cesium manganese chloride (space group Pm3̄m, cubic), biaxial ε_∥ = +3%, (001) plane / LDA+U / net moment: 0.00 μB per atom
FeCu₂Pt₂Pd₄ (space group Imm2, orthorhombic) / LDA / net moment: 0.47 μB per atom
La₃Co₂N₆ (space group I4/mmm, tetragonal) / r²SCAN / net moment: 0.28 μB per atom
ErAl2 (space group Fd-3m), +2.4% biaxial strain in the (001) plane / GGA-PBEsol (remark: doubtful: the run may have ended in a false, metastable or unconverged electronic or spin state) / net moment: 0.80 μB per atom [observed: unstrained ErAl2 (Fd-3m): saturation moment per atom = 2.35 μB]
Mn₂Ag₂AsS₆ (space group C2/m, monoclinic), C2/m ordered phase, 56% dissimilar pairs / HSE06 (remark: doubtful: the cells may differ in a second way, such as a distortion that only some of them made, so their differences needn't come from the stated change) / net moment: 0.64 μB per atom
W2HfVN4 (space group R3m) / r²SCAN / net moment: 0.11 μB per atom
Sc2CoNiO6 (space group P21/c) / N12 / net moment: 0.10 μB per atom
VMnIrRh (space group Pmmm, orthorhombic) / r²SCAN (remark: doubtful) / net moment: 0.54 μB per atom